First-principles data

| compound | system | functional | remark | result |
|---|---|---|---|---|
| the reaction CH3OH* → CH2OH* + H* on Mo(110) precovered with 7.1 F per nm² | 1.12 nm² cell | harmonic transition-state theory on optB88-vdW//rev-vdW-DF2 | the same calculation in rev-vdW-DF2 missed its lab check on clean surfaces' barriers; the barrier may be too high, as the path starts above the reactants' lowest state; the layer rearranges into a higher form than its reference, and a lower one may exist; any barrier to entering the layer is left out | log10 of the reactive uptake coefficient at 300 °C, excluding site blocking by the layer -5.3 |
| reaction Ru(acac)2(CO)2* → Ru(CH3C(O)CHC(CH2)O)(acac)(CO)2* + H* on Ru(0001) precovered with 12.6 Si per nm² | 1.59 nm² cell, acac: acetylacetonate | harmonic transition-state theory on r2SCAN+rVV10//rev-vdW-DF2 | the same calculation in rev-vdW-DF2 missed its lab check on clean surfaces' barriers; the layer has a lower arrangement that the search missed; the barrier may be far too high, as the path may not begin at the reactant's lowest pose; the surface itself rearranges; the layer rearranges into a lower form than its reference; the search may have missed a lower arrangement of the layer; only an estimate, as no saddle converged; may be too fast, as any rise to the separated fragments isn't counted | log₁₀ of the surface reaction probability per collision from the gas phase at 300 °C -2.5 |
| reaction AlH(CH3)2* → Al(CH3)2* + H* on Al-terminated θ-CuAl2(001) precovered with 6.8 CH3 per nm² | A = 1.46 nm² | harmonic transition-state theory on r2SCAN+rVV10//rev-vdW-DF2 | the same calculation in rev-vdW-DF2 missed its lab check on clean surfaces' barriers; the barrier may be too high, as the path starts above the reactants' lowest state; the surface itself rearranges; the layer rearranges into a higher form than its reference, and a lower one may exist | log10 of the reactive uptake coefficient at 300 °C, excluding site blocking by the layer -1.7 |
| reaction Rh(acac)(CO)2* → Rh(CO)2* + acac* on Rh(111) precovered with 23.5 B per nm² | 1.57 nm² cell, acac: acetylacetonate | harmonic transition-state theory on r2SCAN+rVV10//rev-vdW-DF2 | the same calculation in rev-vdW-DF2 missed its lab check on clean surfaces' barriers; the layer has a lower arrangement that the search missed; the saddle has no imaginary mode on a rigid slab; the surface itself rearranges; the search may have missed a lower arrangement of the layer; the slab's lower magnetic state isn't used; may be too fast, as any rise to the separated fragments isn't counted | log₁₀ of the surface reaction probability per collision from the gas phase at 300 °C 0.0 |